{"compound": "wet-etch reaction in which liquid water breaks the Ge-Ge bond of germanium modeled as a Ge(GeH3)3-GeH3 cluster", "system": "3 further explicit waters, in pure water, direct path with no adduct", "method": "r²SCAN-D4/SMD//B3LYP-D4", "remark": "this method missed its lab check; the change with temperature is unreliable; rough, as its top isn't a saddle; ωB97M-V's barriers for Ge and SiGe are far above those from measured etch rates", "log₁₀(k_TST/s⁻¹) per bond (pure H₂O, 80 °C)": -15.4, "log₁₀(k_TST/s⁻¹) per bond (pure H₂O, 160 °C)": -11.5}
{"compound": "breaking of the silicon-silicon bond in Si(SiH3)2(OH)-SiH3 (a molecular model of silicon) by the HF2⁻ ion in water", "system": "3 further explicit waters, etchant at 1 mol/L, associative path", "method": "DLPNO-CCSD(T)/CBS//B3LYP-D4 plus ωB97M-V/SMD solvation", "remark": "this method missed its lab check; the change with temperature is unreliable; rough, as its top isn't a saddle", "log10 k (Eyring, per bond, k in s⁻¹, 80 °C, 1 M etchant)": -1.3}
{"compound": "the aqueous cleavage of the Si-C bond of Si(OH)3-CH2Cl (a cluster model of a low-k film, as made or after a plasma) by HF", "system": "3 further explicit waters, etchant at 1 mol/L, associative path", "method": "ωB97M-V/C-PCM//B3LYP-D4", "remark": "this method missed its lab check; the change with temperature is unreliable", "log10 k (Eyring, per bond, k in s⁻¹, 80 °C, 1 M etchant)": -10.9}
{"compound": "H3PO4-facilitated splitting of the Si–N linkage of Si(OH)2F-NHSiH3 (a molecular model of silicon nitride) by water in aqueous media", "system": "3 further explicit waters, etchant at 1 mol/L, associative path", "method": "PBE0-D3(BJ)/SMD//B3LYP-D4", "remark": "this method missed its lab check; the change with temperature is unreliable; ωB97M-V's Si-N barriers are far below those from measured etch rates", "log10 k (Eyring, per bond, k in s⁻¹, 80 °C, 1 M etchant)": 5.7, "log10 k (Eyring, per bond, k in s⁻¹, 160 °C, 1 M etchant)": 5.0}